{"compound": "Pt2Si3", "space_group": "P63/mmc", "system": "neutral Si-on-Pt antisite, 30-atom cell, Pt-rich", "method": "r2SCAN meta-GGA", "formation energy [eV]": 3.27}
{"compound": "Au2Bi", "space_group": "Fd-3m", "system": "neutral Au-site vacancy, gold-rich, 24 atoms/cell", "method": "MS2", "remark": "doubtful: it includes the strain energy of another functional's geometry", "formation energy [eV]": 1.13}
{"compound": "ordered AgGa0.5Al0.5S2", "space_group": "I-4", "system": "neutral S-site vacancy, relative to the pure elements, supercell of 32 atoms", "method": "WC", "remark": "doubtful: it includes the strain energy of another functional's geometry", "formation energy [eV]": 2.27}
{"compound": "ordered Ti0.5Zr0.5SSe", "space_group": "P-3m1", "system": "neutral O interstitial defect, relative to the pure elements, supercell of 24 atoms", "method": "r2SCAN+rVV10", "formation energy [eV]": 1.20}
{"compound": "Hf3P2", "space_group": "Pnma", "system": "neutral Hf vacancy (site 1 of 3), 40-atom cell, Hf-rich", "method": "MACE-MPA-0 (machine-learned potential)", "formation energy [eV]": 2.58}
{"compound": "ordered Mg0.25Zn0.75O", "space_group": "Cm", "system": "neutral Mg-site vacancy (site 1 of 2), relative to the pure elements, supercell of 32 atoms", "method": "r2SCAN meta-GGA", "remark": "doubtful: it includes the strain energy of another functional's geometry", "formation energy [eV]": 8.61}
{"compound": "YTiSi", "space_group": "P4/nmm", "system": "neutral Si vacancy, 24-atom cell, from the pure elements", "method": "r2SCAN meta-GGA", "remark": "doubtful: it includes the strain energy of another functional's geometry", "formation energy [eV]": 3.45}
{"compound": "HfSnSi2O8", "space_group": "I-4m2", "system": "neutral O-site vacancy (3-fold site), relative to the pure elements, supercell of 36 atoms", "method": "MS2", "remark": "doubtful: it includes the strain energy of another functional's geometry", "formation energy [eV]": 5.51}
{"compound": "InP3", "space_group": "R-3m", "system": "neutral P interstitial, 32-atom cell, In-rich", "method": "PBE+D3(BJ)", "remark": "doubtful: it includes the strain energy of another functional's geometry", "formation energy [eV]": 1.94}
{"compound": "Ga2O3", "space_group": "P-1", "system": "neutral O-site vacancy (site 3 of 3), gallium-rich, 30 atoms/cell", "method": "MACE-MPA-0+D3(BJ) (machine-learned potential)", "formation energy [eV]": 1.42}
{"compound": "ordered Zr0.25Ti1.75N", "space_group": "Amm2", "system": "neutral N-site vacancy (site 1 of 3), relative to the pure elements, supercell of 24 atoms", "method": "DFT-LDA", "remark": "doubtful: it includes the strain energy of another functional's geometry", "formation energy [eV]": 5.76}
{"compound": "TaRe", "space_group": "Cmmm", "system": "neutral Re-site vacancy, rhenium-rich, 32 atoms/cell", "method": "PET-OMAD-S (machine-learned potential)", "formation energy [eV]": 2.91}
{"compound": "Hf2ZrS3Se3", "space_group": "P3m1", "system": "neutral Zr-on-Hf antisite (site 1 of 2), relative to the pure elements, supercell of 36 atoms", "method": "PET-MAD-S 1.6+D3(BJ) (machine-learned potential)", "formation energy [eV]": -0.05}
{"compound": "PbSnTe2", "space_group": "R-3m", "system": "neutral Pb self-interstitial, relative to the pure elements, supercell of 28 atoms", "method": "MACE-MPA-0 (machine-learned potential)", "formation energy [eV]": 1.47}
{"compound": "KSb2", "space_group": "Fd-3m", "system": "neutral O interstitial defect, potassium-rich, 24 atoms/cell", "method": "DFT (PBEsol)", "remark": "doubtful: the k-mesh, or the interpolation on it, may be too coarse", "formation energy [eV]": -1.62}
{"compound": "K5AuPAs", "space_group": "P63mc", "system": "neutral Au-on-P antisite, relative to the pure elements, supercell of 32 atoms", "method": "SevenNet-l3i5 (machine-learned potential)", "formation energy [eV]": 0.69}